DFT results

With r2SCAN+rVV10, we obtain for the reaction O-H* + MoOCl4 → O-MoOCl3* + HCl on amorphous SiO2 film surface with an areal OH density of 4.1/nm² (in-plane cell area 1.45 nm²) (remark: this method missed its lab check on barriers; one patch of a glass that a learned potential made; the slab has a lower form) an activation barrier (from the adsorbed state) of 0.52 eV and a transition-state energy (relative to the separated reactants) of -0.44 eV.
Calculations on the etch step (*Si)3SiF + CF3(g) → (*Si)2SiF(CF3) + *Si• (CF3• breaking the Si-Si back bond) on Si(111):F with one F per top Si (1.15 nm² slab cell) with HSE06-D3(BJ)//r2SCAN+rVV10 with a ωB97M-V cluster correction (remark: r2SCAN+rVV10 missed its lab check on barriers; semilocal DFT tends to lower or remove radicals' barriers) yield an activation barrier (from the adsorbed state) of 0.87 eV, a transition-state energy (relative to the separated reactants) of 0.76 eV and an overall barrier (largest rise from any state to a later one) of 0.87 eV.